Calculated properties

Task: estimate the ωB97M-V//ωB97X-D3(BJ) result for an intermediate of the gas-phase ligand exchange ZnCl2 + AlI3 → ZnClI + AlClI2 (singlet, with both the old and the new bonds) (remark: not checked against measurements).
Answer: enthalpy minus the summed enthalpies of the isolated reactants, all at 298 K -123.9 kJ mol⁻¹

Q: What does r2SCAN-D4//ωB97X-D3(BJ) give for the pre-reactive complex of the abstraction TiCl₄ + H → TiCl₃ + HCl in the gas phase (calculated as a doublet) (remark: not checked against measurements)?
A: The enthalpy minus the summed enthalpies of the isolated reactants, all at 298 K is -1.9 kJ mol⁻¹.

Q: What does r2SCAN-D4//ωB97X-D3(BJ) give for the product complex of the gas-phase abstraction Rh(acac)(cod) + OH → Rh(cyclo[CH2CH2CHCHCH2CHCHCH])(acac) + H2O (doublet; acac: acetylacetonate, cod: 1,5-cyclooctadiene) (remark: not checked against measurements)?
A: The enthalpy minus the summed enthalpies of the isolated reactants, all at 298 K is -122.0 kJ mol⁻¹.

Q: What does ωB97M-V//ωB97X-D3(BJ) give for the reactant complex of the gas-phase reaction Al(CH3CH(CH3)O)(CH3)2 + Si(OCH3)(OSiH3)3 → Al(OSi(OSiH3)3)(CH3)2 + CH3CH(CH3)OCH3 (singlet; second reactant: a molecular model of a methoxy group; surface modeled: silica) (remark: not checked against measurements)?
A: The enthalpy minus the summed enthalpies of the isolated reactants, all at 298 K is -104.4 kJ mol⁻¹.

Task: estimate the PBE0-D3(BJ)//ωB97X-D3(BJ) result for the product complex of the gas-phase ligand exchange Ni(CH2CHCH2)Cp + SiH2Cl2 → NiHCp + SiHCl2CH2CHCH2 (in the singlet electronic state) (remark: not checked against measurements).
Answer: enthalpy minus the summed enthalpies of the isolated reactants, all at 298 K -41.5 kJ mol⁻¹

Task: estimate the PW6B95-D3(BJ)//ωB97X-D3(BJ) result for an intermediate in the oxidative addition reaction RhCl₃ + H₂ → RhH₂Cl₃ in the gas phase (singlet state, old and new bonds both present) (remark: not checked against measurements; a ground state's spin is unsure).
Answer: enthalpy minus the summed enthalpies of the isolated reactants, all at 298 K -23.9 kJ mol⁻¹

Q: What does ωB97M-V//ωB97X-D3(BJ) give for the reactant complex of the gas-phase ligand exchange Pt(MeCp)(CH3)3 + Al(CH3)3 → Pt(CH3)4 + Al(MeCp)(CH3)2 (in the singlet electronic state) (remark: not checked against measurements)?
A: The enthalpy minus the summed enthalpies of the isolated reactants, all at 298 K is -18.6 kJ mol⁻¹.

Q: What does PW6B95-D3(BJ)//ωB97X-D3(BJ) give for the reactant complex of the gas-phase abstraction Ru(PhEt)(chd) + OH → Ru(cyclo[CH2CHCHCHCHCH])(PhEt) + H2O (doublet; PhEt: ethylbenzene, chd: 1,3-cyclohexadiene) (remark: not checked against measurements)?
A: The enthalpy minus the summed enthalpies of the isolated reactants, all at 298 K is -141.8 kJ mol⁻¹.

Q: What does PBE0-D3(BJ)//ωB97X-D3(BJ) give for the reactant complex of the gas-phase reaction Ru(chd)(CO)2 + Si(OH)(NH2)3 → RuH(OSi(NH2)3)(chd)(CO)2 (singlet; second reactant: a molecular model of a silanol on nitride; surface modeled: silicon nitride; chd: 1,3-cyclohexadiene) (remark: not checked against measurements)?
A: The enthalpy minus the summed enthalpies of the isolated reactants, all at 298 K is -108.8 kJ mol⁻¹.

Task: estimate the PBE0-D3(BJ)//ωB97X-D3(BJ) result for the product complex of the gas-phase ligand exchange Rh(hfac)(CO)2 + Al(CH3)3 → Rh(CH3)(CO)2 + Al(hfac)(CH3)2 (singlet; hfac: hexafluoroacetylacetonate) (remark: not checked against measurements).
Answer: enthalpy minus the summed enthalpies of the isolated reactants, all at 298 K -157.2 kJ mol⁻¹

Q: What does r2SCAN-D4//ωB97X-D3(BJ) give for the product complex of the gas-phase reaction Ru(C2H5)Cp(CO)2 + Si(O)(OSiH3)3 → Ru(CH3CH)Cp(CO)2 + Si(OH)(OSiH3)3 (doublet; second reactant: a molecular model of a non-bridging oxygen, which is an Si-O radical; surface modeled: silica) (remark: not checked against measurements)?
A: The enthalpy minus the summed enthalpies of the isolated reactants, all at 298 K is -158.0 kJ mol⁻¹.

Q: What does PW6B95-D3(BJ)//ωB97X-D3(BJ) give for the product complex of the gas-phase ligand exchange Cu(dmap)2 + AlH3 → CuH(dmap) + AlH2(dmap) (doublet; dmap: 1-dimethylamino-2-propoxide) (remark: not checked against measurements)?
A: The enthalpy minus the summed enthalpies of the isolated reactants, all at 298 K is -280.8 kJ mol⁻¹.

Q: What does PW6B95-D3(BJ)//ωB97X-D3(BJ) give for the reactant complex of the gas-phase abstraction SiH(CH3)3 + O → SiH(CH2)(CH3)2 + OH (triplet) (remark: not checked against measurements)?
A: The enthalpy minus the summed enthalpies of the isolated reactants, all at 298 K is -9.1 kJ mol⁻¹.

Task: estimate the PBE0-D3(BJ)//ωB97X-D3(BJ) result for the pre-reaction complex of the gas-phase protolysis AlH(CH₃)₂ + CH₃OH → Al(CH₃O)(CH₃)₂ + H₂ (in the singlet electronic state) (remark: not checked against measurements).
Answer: enthalpy minus the summed enthalpies of the isolated reactants, all at 298 K -80.5 kJ mol⁻¹

Task: estimate the PBE0-D3(BJ)//ωB97X-D3(BJ) result for the complex of RuHF₄ with SiHCl₂F formed when RuF₅ and SiH₂Cl₂ exchange ligands in the gas phase (2S + 1 = 4) (remark: not checked against measurements).
Answer: enthalpy minus the summed enthalpies of the isolated reactants, all at 298 K -239.2 kJ mol⁻¹

Task: estimate the r2SCAN-D4//ωB97X-D3(BJ) result for the reactant complex of the gas-phase ligand exchange Al(CH3CH(CH3)O)(CH3)2 + AlCl3 → Al(CH3CH(CH3)O)(CH3)Cl + Al(CH3)Cl2 (in the singlet electronic state) (remark: not checked against measurements).
Answer: enthalpy minus the summed enthalpies of the isolated reactants, all at 298 K -226.2 kJ mol⁻¹